{"compound": "free-standing La2O3 (0001) thin film of 4 cation layers (hexagonal, P-3m1)", "system": "indexed on a 3.9 × 3.9 × 6.1 Å cell, 2×2 cell, with 1 × (O replaced by 2 F) on each face per 53 Å² cell", "method": "r2SCAN+rVV10", "remark": "not checked against measurements; it may have no barrier to the lower form; only metastable", "mean bond length of F bound to 3 cations (at the face with the higher vacuum level) [Å]": 2.54, "mean Bader charge of F bound to 3 cations (at the face with the higher vacuum level) [e]": -0.82, "mean bond length of O bound to 3 cations (at the face with the higher vacuum level) [Å]": 2.33, "mean Bader charge of O bound to 3 cations (at the face with the higher vacuum level) [e]": -1.36, "mean bond length of O bound to 4 cations (at the face with the higher vacuum level) [Å]": 2.41, "mean Bader charge of O bound to 4 cations (at the face with the higher vacuum level) [e]": -1.35}
{"compound": "Ta (tantalum)", "space_group": "Im-3m", "system": "diffusion of interstitial S", "method": "RPBE on rescaled r2SCAN geometries", "remark": "not checked against measurements", "migration barrier for diffusion in three dimensions (without zero-point energy) [eV]": 1.13, "migration barrier for diffusion in three dimensions (with zero-point energy from r2SCAN) [eV]": 1.10}
{"compound": "TiN(111) with a full NH adlayer extending the nitrogen sublattice", "system": "surface N atom (bonded to 3 Ti, and to C of the adsorbate; 0.2 Å above the adsorbate-free surface's top heavy atom) beside intact adsorbed CO, coverage 1.08 per nm²", "method": "RPBE ΔSCF on r2SCAN+rVV10 geometries", "remark": "its lab check passed, but had no case like this; an idealized termination; a bond of the surface opens", "core-level N 1s binding energy (from the Fermi level, calibrated to one measured line) [eV]": 399.12, "core-level N 1s binding-energy shift (relative to the substrate's own line) [eV]": 1.90}
{"compound": "MoSi2 (molybdenum disilicide)", "space_group": "I4/mmm", "system": "Co incorporated on the Si sublattice, rich limits set by the pure elements or spontaneous vacancies, ignoring other compounds", "method": "optB86b-vdW on r2SCAN geometries", "remark": "not checked against measurements; may not be converged with the cell's size", "solution energy (Mo-rich, Co from bulk Co) [eV]": 1.39, "solution energy (Si-rich, Co from bulk Co) [eV]": 2.08}
{"compound": "amorphous oxide with a metal composition of In:Ga:Zn = 2:3:1", "system": "O atom (bonded to 2 In, 1 Ga and 1 Zn; 3.53 Å from the defect) at an O vacancy with one H 2.1 Å away (charge -1; as H on metal; the missing O was bonded to 1 In and 2 Ga; the metals nearest to the vacant site are Ga at 1.6 Å, Ga at 1.6 Å, In at 2.3 Å, Ga at 3.5 Å and Ga at 3.8 Å)", "method": "LAK on r2SCAN geometries", "remark": "such values missed their lab check; a learned potential made the glass; metals trap two of the electrons, and in HSE06 such forms are almost never as stable as charge +1", "quadrupole coupling C_Q of ¹⁷O [MHz]": -2.24}
{"compound": "the aqueous reaction H3PO4 + In(OH)2(NHInCl2(H2O))(H2O) → P(O)(OH)2(OInCl2(H2O)) + In(OH)2(NH2)(H2O)", "system": "undissociated molecules at 1 mol/L in pure water, no explicit solvent", "method": "ωB97M-V/SMD//B3LYP-D4", "remark": "checked against only a few measurements", "Gibbs energy of reaction at 25 °C [kJ/mol]": -29.7, "electronic energy of reaction [kJ/mol]": -25.4}
{"compound": "SiO2 on 4H-SiC(1-100)", "system": "C atom (bonded to 1 C at 1.34 Å and 3 Si at 1.96 to 1.99 Å; bonded to the added C; 0.2 Å into the 4H-SiC from the interface) at interstitial C (charge +1; spin moment 1 μB; 1.1 Å into the amorphous SiO2 from the interface) in a stack", "method": "PBEsol ΔSCF on HSE06 geometries", "remark": "atoms' shifts narrowly missed their lab check; one small model of the interface; the mean of any spin-split line; includes a wider rearrangement of the stack; atoms move off their sites", "core-level C 1s binding-energy shift (relative to the mean line inside the 4H-SiC without the defect) [eV]": 2.65}
{"compound": "a-SiO2 with OH:Si = 1:6 (Si36O75H6 cell)", "system": "reaction Si-OH + CH3OH → Si-OCH3 + H2O of one molecule with one Si-OH bond, at one 1.61 Å bond picked for a low transition state, with the attacked Si bonded to 4 O, and the leaving O to 1 H and 1 Si at an angle of 120° to the bond", "method": "r2SCAN on r2SCAN+rVV10 geometries", "remark": "not checked against measurements; the glass is a bond-switching model", "energy of the molecule beside the bond before it reacts (relative to the free gas and the empty glass) [eV]": -0.10}
{"compound": "the aqueous cleavage of the Si-O bond of Si(OH)3-OSn(OH)3 (a cluster model of a silicate of Sn) by water (helped by H3PO4)", "system": "3 further explicit waters, etchant at 1 mol/L, associative path", "method": "LC-ωPBE-D3(BJ)/SMD//B3LYP-D4", "remark": "this method missed its lab check; the metal has fewer neighbors than in many solids, so may react far more easily than its film; the metal may hold too few waters; forms with a further bridge, which can be much lower, were left out", "Gibbs energy barrier at 25 °C (largest rise from the reactants or any minimum reached first) [kJ/mol]": 75.3, "log10 of the Eyring rate per bond in s⁻¹ (25 °C, 1 mol/L of etchant)": -0.4}
{"compound": "Sn_3/h-BN monolayer", "system": "lowest form found, unreacted with the surface", "method": "GGA-PBEsol", "remark": "the same calculation in r2SCAN+rVV10 missed its lab check; the program warned about an electronic state", "binding energy per atom against free atoms (positive if bound) [eV]": 2.10}
{"compound": "gas-phase ligand-exchange TS for TaH(CH3)3Cl + SiH4 → TaH2(CH3)3 + SiH3Cl", "system": "singlet path", "method": "ωB97X-D3(BJ)", "Ta-Cl distance (breaking bond) [Å]": 2.59, "Ta-Cl Mayer bond order (breaking bond)": 0.45, "Si-H distance (breaking bond) [Å]": 1.76, "Si-H Mayer bond order (breaking bond)": 0.36, "Ta-H distance (forming bond) [Å]": 1.83, "Ta-H Mayer bond order (forming bond)": 0.55}
{"compound": "clean Ru(0001) surface", "system": "C atom (bonded to H and 2 C, and to Ru of the surface; one of 4 alike) of intact adsorbed (benzene)(1,3-cyclohexadiene)ruthenium, coverage 0.99 per nm²", "method": "PBEsol ΔSCF on r2SCAN+rVV10 geometries", "remark": "its lab check passed, but had no case like this; partly dissociated, with a bond stretched by over 18%", "core-level C 1s binding energy (from the Fermi level, calibrated to one measured line) [eV]": 284.05}
{"compound": "vapor-phase protolysis SiF2(CH3)(N(CH3)2) + HF -> SiF3N(CH3)2 + CH4", "method": "transition-state theory with Eckart tunneling on PW6B95-D3(BJ)//ωB97X-D3(BJ)", "remark": "the same calculation in ωB97M-V missed its lab check on rates", "log10 of the rate constant in cm³ molecule⁻¹ s⁻¹ (100 °C, high-pressure limit)": -31.8, "log10 of the rate constant in cm³ molecule⁻¹ s⁻¹ (200 °C, high-pressure limit)": -28.1, "log10 of the rate constant in cm³ molecule⁻¹ s⁻¹ (300 °C, high-pressure limit)": -25.7, "log10 of the rate constant in cm³ molecule⁻¹ s⁻¹ (400 °C, high-pressure limit)": -23.9}
{"compound": "monoclinic HfO2(-111) hydroxylated to 2.3 bridged and 2.3 terminal OH groups/nm²", "system": "S atom (bonded to 2 O, and to O of the surface) of intact adsorbed SO2, coverage 0.76 per nm²", "method": "HSE06 ΔSCF on r2SCAN+rVV10 geometries", "remark": "not checked against measurements; less sure, as electrons probably drifted into a level that the hole pulls down", "core-level S 2p3/2 binding-energy shift (relative to S bonded to 2 O in gaseous SO2) [eV]": -2.23}
{"compound": "monoclinic ZrO2", "space_group": "P21/c", "system": "Nb on Zr's site next to Sc on Zr's site, charge -1, spin 1/2, about C1 symmetry, nucleus: Sc with 7 O at 2.07 to 2.32 Å, part of the defect, 3.87 Å from the atom with the most spin", "method": "HSE", "remark": "transition-metal guests' couplings missed their lab check", "isotropic ⁴⁵Sc hyperfine coupling a [MHz]": 3.87, "axial ⁴⁵Sc hyperfine coupling b (A∥ = a + 2b) [MHz]": 0.72}
{"compound": "the reaction CH2NH2* → CH2* + NH2* on Si-terminated Mo5Si3(110)", "method": "harmonic transition-state theory on RPBE//rev-vdW-DF2", "log10 of the forward rate constant in s⁻¹ (200 °C)": 1.3, "log10 of the forward rate constant in s⁻¹ (300 °C)": 3.3, "log10 of the forward rate constant in s⁻¹ (400 °C)": 4.8, "log10 of the backward rate constant in s⁻¹ (300 °C, per site at unit coverages)": -5.8}
{"compound": "p(2×2) asymmetric-dimer reconstruction of clean Ge(100)", "system": "C atom (bonded to H and 2 C, and to Ge of the surface; one of 2 alike) of intact adsorbed Ru(EtCp)2, coverage 0.78 per nm²", "method": "HSE06 ΔSCF on r2SCAN+rVV10 geometries", "remark": "its lab check passed, but had no case like this; partly dissociated, with a bond stretched by over 18%", "core-level C 1s binding energy (from the vacuum level of the adsorbate-free surface, calibrated to one measured line) [eV]": 289.16}
{"compound": "germanium-doped R3m InGaZnO4 with a dopant concentration of 1.4×10²¹ cm⁻³ (11.1% of the zinc sites)", "system": "crystal with Ga and Zn in separate layers, periodic array of neutral dopants, at the undoped r2SCAN lattice, site symmetry m, no spin-orbit coupling", "method": "TASK on r2SCAN geometries", "remark": "the same calculation in HSE06 missed its lab check", "rise of the absorption edge (undoped host with as many electrons in rigid bands) [eV]": 1.798, "optical effective mass (undoped host with as many electrons in rigid bands) [m_e]": 0.639, "unscreened plasma energy (undoped host with as many electrons in rigid bands) [eV]": 2.43}
{"compound": "one sulfur atom introduced into the amorphous TiSi structure", "system": "in one cell, at the most stable site, with nearby atoms Ti 2.36, Ti 2.39, Ti 2.41, Ti 2.43, Ti 2.50 Å away, without zero-point energy", "method": "r²SCAN", "remark": "not checked against measurements; a site's energy may be too low, if the glass itself settled; a most stable site has a host atom moved to another place, and a lower one may have been missed; a learned potential made the glass", "solution energy at the most stable site (per atom, from triplet S2 gas) [eV]": -2.09}
{"compound": "amorphous form of In2O3", "system": "In atom (with a share of the trapped electrons; neighbours O at 2.07, 2.19 and 2.27 Å; nearest metal In at 3.05 Å; 4.07 Å from the defect) at interstitial H (charge -1; as a hydroxyl; nearest metals In at 2.6 Å, In at 2.7 Å, In at 2.8 Å, In at 2.8 Å and In at 2.9 Å)", "method": "r²SCAN", "remark": "not checked against measurements; a learned potential made the glass; metals trap two of the electrons, and in HSE06 such forms are almost never as stable as charge +1; includes a lasting rearrangement of the glass; without the cell's charged background, about 0.2 eV higher per unit of positive charge; with the core hole its sign may differ", "initial-state In 1s binding-energy shift (relative to its element's mean in the defect-free film) [eV]": 0.46, "initial-state In 1s binding-energy shift (relative to the same atom without the defect) [eV]": 0.23}
{"compound": "H2O* on Rh(111) bearing 2.5 pre-adsorbed N,N′-dimethylacetamidinate (Me-amd) ligands per nm²", "system": "1.57 nm² cell, Me-amd: N,N'-dimethylacetamidinate", "method": "r2SCAN+rVV10//rev-vdW-DF2", "remark": "the same calculation in rev-vdW-DF2 missed its lab check on clean surfaces; the slab's lower magnetic state isn't used", "adsorption energy (negative if bound) [eV]": -0.64}
{"compound": "Si (silicon)", "system": "substitutional Pt neighboring substitutional S, net spin 0 μB at charge +2 and 1 μB at charge +1", "method": "HISS", "mass-weighted displacement ΔQ between the charge states (+2/+1) [amu^½ Å]": 1.52, "largest displacement of an atom between the charge states (+2/+1) [Å]": 0.10}
{"compound": "InP (indium phosphide)", "system": "Be incorporated on the In sublattice neighboring a P-on-In antisite defect, charge +1", "method": "r²SCAN", "remark": "such values missed their lab check, which had only other elements; one k-point can split like atoms by about 0.3 eV", "initial-state In 3d binding-energy shift from the perfect crystal (mean over 2 atoms 3.5 Å from the defect's centre) [eV]": 0.38, "initial-state P 2p binding-energy shift from the perfect crystal (one atom 4.0 Å from the defect's centre) [eV]": 0.01, "initial-state P 2p binding-energy shift from the perfect crystal (one atom 4.1 Å from the defect's centre) [eV]": 1.13, "initial-state In 3d binding-energy shift from the perfect crystal (mean over 2 atoms 5.4 Å from the defect's centre) [eV]": 0.07, "initial-state In 3d binding-energy shift from the perfect crystal (mean over 2 atoms 5.5 Å from the defect's centre) [eV]": 0.46, "initial-state In 3d binding-energy shift from the perfect crystal (one atom 6.1 Å from the defect's centre) [eV]": 0.14}
{"compound": "amorphous GaZnO_x (Ga/Zn = 2/1)", "system": "O atom (of a hydroxyl; neighbours Ga at 1.86 Å (which has 4 O), Zn at 1.93 Å (4 O); H at 1.001 Å; 1.0 Å from the defect) at interstitial H (charge +1; as a hydroxyl; nearest metals Zn at 2.3 Å, Ga at 2.4 Å, Zn at 2.6 Å, Zn at 2.8 Å and Ga at 3.1 Å)", "method": "r2SCAN with half a core hole", "remark": "such values missed their lab check; a learned potential made the glass", "shift of the onset of the O K-edge absorption (relative to the same atom without the defect) [eV]": 1.68, "shift of the centroid of the O K-edge absorption (relative to the same atom without the defect) [eV]": 1.54}